First-principles data

According to GGA-PBE, lithium niobate-type ZnGeO3 (remark: doubtful: it includes the strain energy of another functional's geometry) has an E_f of -1.39 eV/atom. According to GGA-PBEsol, HfWN2 in P-6m2 has a volume per atom of 10.6 Å³/atom. According to HSE06@PBE, Sr2BiNbO6 in Amm2 has a calculated energy gap of 4.48 eV. At the rSCAN level, CaZn3O4 in Cm shows a calculated energy gap of 1.82 eV. According to GGA-PBE, YSc2N3 in P-3m1 (+2% uniaxial strain along [0001]) has a volume per atom of 12.7 Å³/atom. At the GGA-PBE level, Ca2Sc2CAs2 in P-6m2 (uniaxial strain ε = +1.2% along [0001]) shows a strain-induced change in total energy of 1.059 meV/atom and a uniaxial stress (+ tensile, − compressive) of 0.949 GPa. According to GGA-PBEsol, LaFeZn2 in P4/mmm (remark: not the ground state) has a magnetization M of 0.53 μB/atom. At the HSE level, a 2D sheet of ordered W0.5Mo0.5SSe (isotropic in-plane strain of +1.6%) (remark: doubtful) shows an EA of 3.88 eV. At the optB88-vdW level, TaN in P63/mmc (-3% biaxial strain in the (0001) plane) shows a density of electronic states g(E) within roughly 0.2 eV on either side of the Fermi level of 0.204 states/eV per atom, a ⟨vF⟩ of 5.601 10⁵ m/s, a strain-induced change in total energy of 48.29 meV/atom and an avg. in-plane stress (+ = tension) of -25.76 GPa. According to r²SCAN, a sheet of GeBiSbSe4 has an E_f of -0.26 eV/atom. At the GGA-PBE level, TaV2WO8 in Cmm2 (using the TaNb2WO8 cell parameters) shows a calculated energy gap of 0.00 eV. According to GGA-PBEsol, B3P2As in I-4m2 (uniaxial strain ε = -0.5% along [100]) has a direction-averaged hole mass mh (harmonic mean) of 0.259 m₀, a strain-induced change in total energy of 0.360 meV/atom and a uniaxial stress (+ tensile, − compressive) of -1.805 GPa. At the B3LYP level, Li2BiNbO6 in Amm2 (uniaxial ε_[010] = +3%, ε⊥ = 0) shows a calculated energy gap of 2.12 eV. At the GGA-PBE level, defect chalcopyrite CdIn2Se4 in I-4 shows a volume per atom of 30.1 Å³/atom. According to MACE-MPA-0 (machine-learned potential), LiAsO2 in R-3m has an E_f of -1.31 eV/atom. Experimentally, GaP (phase not stated) at ambient pressure has a hole mass of 0.6 m_e (4 K). According to r²SCAN+D3(BJ), GaP in R-3m (at a pressure of 12 GPa) has a direction-averaged hole mass mh (harmonic mean) of 0.254 m₀.